Calculated properties

At the r²SCAN+rVV10 level, the (110) surface plane of Pb3Sn2SeTe4 (space group No. 139) (6.3 Å thick film) shows an ionization potential of 4.18 eV.